First-principles data

At the LAK on r²SCAN geometries level, a Zn atom (neighbours O at 1.88, 1.95, 2.00 and 2.07 Å; nearest metal Ga at 2.98 Å; 2.33 Å from the defect) at interstitial H (charge +1; as a hydroxyl; nearest metals Ga at 2.3 Å, Zn at 2.3 Å, Ga at 2.6 Å, Ga at 2.7 Å and Ga at 2.8 Å) in amorphous GaZnO_x (Ga/Zn = 5/1) (remark: such values missed their lab check; a learned potential made the glass; includes a lasting rearrangement of the glass) shows a ⁶⁷Zn quadrupolar coupling constant C_Q of 25.8 MHz and an EFG tensor asymmetry of 0.60.
At the HSE06 ΔSCF on r²SCAN geometries level, a Ga atom (neighbours O at 1.86, 1.88, 1.91, 1.96 and 2.04 Å; nearest metal In at 2.99 Å; 1.99 Å from the defect) at an O vacancy (charge +2; the missing O was bonded to 2 In and 1 Ga; nearest metals Ga at 2.0 Å, In at 2.0 Å, In at 2.5 Å, In at 3.4 Å and In at 3.4 Å) in amorphous InGaO_x (In/Ga = 2/1) (remark: not checked against measurements; a learned potential made the glass; without the cell's charged background, about 0.2 eV higher per unit of positive charge) shows a Ga 2p chemical shift in binding energy, referenced to the average of all Ga sites in the defect-free film of 0.01 eV.
At the DD-PBE0 on HSE06 geometries level, the C_O-Zn_Al complex in α-Al₂O₃ (charge -1, spin 1, about C1 symmetry, nucleus: Al with 5 O at 1.86 to 1.97 Å and 1 C at 2.07 Å, 2.07 Å from the atom with the most spin) (remark: the isotropic part lacks core polarization) shows a ²⁷Al isotropic hyperfine coupling constant of 37.9 MHz and a b(²⁷Al) = (A_∥ − A_iso)/2 of 6.11 MHz.
According to r²SCAN+rVV10, the band of the symmetric C-H stretch of CH2 bonded to Al and C (one mode per cell) at the reacting site after the step O-H* + AlEt3 → O-AlEt2* + C2H6 on hydroxylated (-111) surface of monoclinic HfO₂ with 2.3 terminal OH/nm² and 2.3 bridging OH/nm² (cell area 1.3 nm²) (remark: not checked against measurements; the product may have lower forms) has an out-of-plane IR intensity per cell of 5.4 km/mol.
At the PBEsol level, the band of the twist of BH2 bonded to two Si (mixed with the wag of H bonded to B and Si; one mode per cell) at the reacting site after the step B2H6(g) → BH3* + BH3(g) (at the two atoms of one dimer (bare Si and bare Si)) on otherwise H-covered Si0.25Ge0.75(001)-2×1 (2.5 nm² cell) (remark: not checked against measurements; the product may have lower forms) shows an out-of-plane IR intensity per cell of 0.0 km/mol.
At the HSE06 level, the Cd_Ga-Zn_Ga complex in 3C-GaP (charge -1, spin 1/2, about Cs symmetry, nucleus: P with 4 Ga at 2.36 to 2.37 Å, 7.55 Å from the atom with the most spin) shows a N↑ − N↓ in the atom's Voronoi cell of 0.026 electrons, an integrated s spin density inside the atomic PAW sphere of 0.001 electrons and an atomic p spin population ρ_p (PAW sphere) of 0.017 electrons.
According to rev-vdW-DF2, the band of the C-H stretch of CH bonded to two C and Ru (5 modes per cell) at the reacting site before the step O-Ru(C5H5)* + H2O → O-Ru(OH)* + CpH (earlier: RuCp2 binds at O-H and loses Cp as CpH) on SiO₂(101) (α-cristobalite, 4.9 single silanols/nm²) (cell area 1.6 nm²) (remark: such values missed their lab check in r2SCAN+rVV10) has an intensity-weighted band center in the harmonic approximation of 3124 1/cm.
According to RPBE on rescaled r²SCAN geometries, a free-standing 1.14 nm thick (001) film of TaP in I41md (8 atomic layers, unlike faces with the top one Ta-terminated, with 9 F atoms/nm² adsorbed in an ordered layer on the top face, 300 K, current along the less conductive in-plane <100> axis) (remark: not checked against measurements) has a width-normalized ballistic conductance of 3.30 G₀/nm, a Sharvin conductance per unit cross section G_Sh/A of 0.222 ×10¹⁵ S/m², a bulk-normalized ballistic conductance per area of 4.41 and a bulk-normalized conductivity (CRTA, same τ as bulk) of 2.83.
According to RPBE on r²SCAN+rVV10 geometries, a shorted capacitor of polar (Pca21) Hf0.5Zr0.5O2 (001) between Mo(110) electrodes (8 cation planes thick, ordered alloy, bcc Mo strained to fit the film, abrupt single-domain model, polarization counted from cubic fluorite, with V in place of all the outermost cations and 1/2 O added for each outermost cation at its top interface, at the bottom electrode) (remark: the same calculation in r2SCAN+rVV10 missed its lab check; sensitive to spin; includes any change in the interface's bonding) has a change in electron barrier height on polarisation reversal (pointing away from the electrode minus towards it) of 0.21 eV.
According to RPBE on r²SCAN geometries, the Os_Ir defect in IrO₂ in P4₂/mnm (remark: not checked against measurements) has a defect formation energy of dissolved Os, chemical potentials fixed by bulk Os and bulk Ir of -0.52 eV.
At the r²SCAN-D4/SMD//B3LYP-D4 with 12 explicit outer waters level, the aqueous-phase conversion of [Sc(C₄H₄O₆)(H₂O)₄]⁺ to [Sc(C₄H₃O₆)(H₂O)₄] with release of H⁺ (ligand, in any protonation state: L-tartrate) (remark: the same calculation in ωB97M-V/SMD missed its lab check; the method's mean absolute error on like measurements is 2.6 log units) shows an acid dissociation constant (pKa) at 25 °C of 1.0.
At the rev-vdW-DF2 level, Pt(111) with adsorbed BH₃ shows a nearest surface Pt distance from adsorbate B of 2.13 Å, a nearest surface Pt distance from adsorbate H of 1.79 Å and a B-H bond length of the adsorbed species of 1.34 Å.